formula & symmetry & case & method & average DOS within approximately ±0.4 eV of the Fermi level [states/eV per atom] \\
\hline
Au9PdPt2 & #123 & neutral vacant platinum site (VPt), 24-atom cell & HSEsol & 0.262 \\
Nb3W2Mo4 & P-3m1 & - & N12 & 0.540 \\
FeNb6Sn2 & #157 & cadmium incorporated on the tin sublattice (CdSn), 1 in 6 & WC & 0.858 \\
Ca3Ga3Ge2Pd & #157 & - & r²SCAN & 0.306 \\
InMg3 & #194 & neutral magnesium antisite on the indium site (MgIn), 24-atom cell & r²SCAN+D4 & 0.396 \\
vanadium aluminum carbide MAX phase & #194 & chromium incorporated on the vanadium sublattice (Cr_V), 1 in 16 & mBEEF & 0.563 \\
Mo2Se3Te & #6 & neutral selenium antisite on the tellurium site (SeTe), 24-atom cell & r²SCAN & 0.257 \\
NbMoS3Se & P1 & - & r²SCAN-L & 0.501 \\